DFT results

Q: What does DFT-r2SCAN give for B3Cd5ClO9 (Cm, #8)?
A: The powder SHG coefficient is 2.31 pm/V, the maximum second-order NLO coefficient d for co-polarized fundamental and SH waves is 4.03 pm/V and the Miller coefficient is 0.135 pm/V.

Task: estimate the r²SCAN+rVV10 result for the potassium barium uranium sulfide K3Ba2US6 (C2/m, #12).
Answer: F_vib including zero-point energy at 50 K 28 meV atom⁻¹, F_vib including zero-point energy at 100 K 23 meV atom⁻¹, F_vib including zero-point energy at 200 K 2 meV atom⁻¹, F_vib including zero-point energy at 298 K -31 meV atom⁻¹, F_vib including zero-point energy at 600 K -174 meV atom⁻¹ and F_vib including zero-point energy at 1000 K -423 meV atom⁻¹

Task: estimate the DFT-r2SCAN result for the hafnium tin oxide HfSnO4 (I41md, #109).
Answer: E_above_hull 50 meV atom⁻¹, cohesive energy of the solid 6.28 eV per atom, theoretical density 8.09 g cm⁻³ and formation energy with SOC -2.780 eV per atom

Q: What does r²SCAN + SOC give for the strontium silver silicide SrAg2Si2 (I4/mmm, #139) (remark: The undoped crystal's own electrons and holes change the coefficient by 10 μV/K or more up to 10²⁰ per cm³ at 300 K, up to 10²¹ at 600 K and up to 10²¹ at 900 K, and the second set's often at heavier doping and lower temperature too. Those values hang on the overlap, and on giving electrons and holes the same relaxation time. r2SCAN can close a real gap)?
A: The undoped Seebeck coefficient at room temperature in the density-of-states scattering model is 0 uV/K, the undoped Seebeck coefficient at 600 K in the density-of-states scattering model is -2 uV/K and the undoped Seebeck coefficient at 900 K in the density-of-states scattering model is -3 uV/K.